rhombohedral HfZrRh2As2 (R3m) by LAK -> enthalpy of formation -1.04 eV atom⁻¹
Ti4B2PSe (P-6m2) by TPSS (remark: doubtful: it includes the strain energy of another functional's geometry) -> enthalpy of formation -0.92 eV atom⁻¹
tetragonal Rb2HgGeSe4 (I-42m) by optB88-vdW (remark: doubtful: it includes the strain energy of another functional's geometry) -> enthalpy of formation -0.72 eV atom⁻¹
tetragonal Ag2ZnGeSe4 (I-42m) by PET-OMAD-S (machine-learned potential) -> enthalpy of formation -0.26 eV atom⁻¹
hexagonal Zr3ZnGa3Ge2 (P-62m) by rSCAN (remark: doubtful: it includes the strain energy of another functional's geometry) -> enthalpy of formation -0.49 eV atom⁻¹
rhombohedral LiTaN2 (R-3m) by DFT-PBEsol -> enthalpy of formation -1.17 eV atom⁻¹
tetragonal HfZrCuZn (P4mm) by DFT-HSE06 (remark: doubtful: it includes the strain energy of another functional's geometry) -> enthalpy of formation -0.13 eV atom⁻¹
tetragonal SrRhAl6 (P4/mmm) by MS-PBEl -> enthalpy of formation -0.43 eV atom⁻¹
Sr3HfTi2Pt6 (Cmmm) by AM05 (remark: doubtful: it includes the strain energy of another functional's geometry) -> enthalpy of formation -0.75 eV atom⁻¹
monoclinic TiPt2Se5Te (Cm) by HSE06+D3(BJ) -> enthalpy of formation -0.63 eV atom⁻¹
ScZr3N4 (Cmmm) by DFT-HSE06 -> enthalpy of formation -1.93 eV atom⁻¹
rhombohedral In6GaP4As3 (R3m) by DFT-PBEsol -> enthalpy of formation -0.21 eV atom⁻¹
tetragonal Au2InPd2Sb (P-4m2) by DFT-PBEsol -> enthalpy of formation -0.15 eV atom⁻¹
Hg7S6Se (R3m) by DFT-r2SCAN -> enthalpy of formation -0.23 eV atom⁻¹
LiPbIrH6 (F-43m) by DFT-PBEsol -> enthalpy of formation -0.19 eV atom⁻¹
Cs3RbNa2P2 (P3m1) by SCAN -> enthalpy of formation -0.35 eV atom⁻¹
trigonal Ga5AlAs6 (P31m) by DFT-r2SCAN -> enthalpy of formation -0.48 eV atom⁻¹
tetragonal TiRh2NiB (P4/mmm) by DFT (LDA) -> enthalpy of formation -0.40 eV atom⁻¹
Zn8S6TeSe (Pm) by r²SCAN+D3(BJ)-ATM -> enthalpy of formation -0.92 eV atom⁻¹
rhombohedral MgSnTe2 (R-3m) by DFT (LDA) -> enthalpy of formation -0.51 eV atom⁻¹
YZn3Sb3 (P63/mmc) by SOGGA11 (remark: doubtful: it includes the strain energy of another functional's geometry) -> enthalpy of formation -0.37 eV atom⁻¹
Zr2RuIn (P4/mmm) by DFT-HSE06 -> enthalpy of formation -0.54 eV atom⁻¹
Cd2HgSTe2 (P3m1) by DFT-PBEsol -> enthalpy of formation -0.34 eV atom⁻¹
monoclinic Al3Ga5P3As4Sb (Pm) by PET-OMat-S+D3(BJ) (machine-learned potential) -> enthalpy of formation -0.32 eV atom⁻¹
orthorhombic LaIrPt (Imma) by SevenNet-l3i5 (machine-learned potential) -> enthalpy of formation -0.88 eV atom⁻¹
rhombohedral KNa2Au3SbAs (R3m) by SOGGA -> enthalpy of formation -0.34 eV atom⁻¹
tetragonal ScPt2Zn (I4/mmm) by PET-MAD-S 1.6 (machine-learned potential) -> enthalpy of formation -1.06 eV atom⁻¹
TaWGe2Si2 (Cmmm) by DFT-PBEsol -> enthalpy of formation -0.30 eV atom⁻¹
tetragonal MgBeSe2 (I-42d) by DFT-r2SCAN -> enthalpy of formation -1.16 eV atom⁻¹
Cu2ZnSnS2Te2 (Fmm2) by DFT-PBEsol -> enthalpy of formation -0.28 eV atom⁻¹
monoclinic AlGaAsSb (Cc) by DFT (LDA) (remark: doubtful: it includes the strain energy of another functional's geometry) -> enthalpy of formation -0.25 eV atom⁻¹
cubic VRh (Pm-3m) by RPA@PBEsol (remark: doubtful: it includes the strain energy of another functional's geometry) -> enthalpy of formation -0.24 eV atom⁻¹